Crystal	Space group	Functional	ρ [g/cm³]	Cohesive energy per atom [eV per atom]
Na3SbS3	R3m	PBE	2.40	2.96